Computed values

## H3 Ir1 Tb1 in Cmcm, No. 63
hybrid DFT (HSE06) results
remark: 4f levels left out
calculated band gap: 0.00 eV

## N4 Nb2 Ni1 in P-1, No. 2
DFT (r2SCAN) results
calculated band gap: 0.74 eV

## Mg2SiO4 in Cmc21
hybrid DFT (HSE06) results
calculated band gap: 6.75 eV
experimental value: Mg2SiO4 (forsterite, Pnma): band gap = 8.7 eV (300 K, normal-incidence specular reflectance)

## Fe2 Ni1 in Pnma, No. 62
DFT (r2SCAN) results
calculated band gap: 0.00 eV

## LaNbF7 in P-1
r²SCAN+rVV10 results
calculated band gap: 0.95 eV

## CuFeSe2 in I-42d
hybrid DFT (HSE06) results
calculated band gap: 1.40 eV

## Fe1 Ga2 in Fddd, No. 70
DFT (r2SCAN) results
calculated band gap: 0.22 eV

## F2 I1 Na15 O18 Sn4 in P2, No. 3
hybrid DFT (HSE06) results
calculated band gap: 1.95 eV